Computed values

We ran BLYP+SOC on Fe substituting for Al in Ca3AlO [Pm-3m] (12.5% Fe) (remark: doubtful) and found that its net spin moment of the cell is 1.626 μB.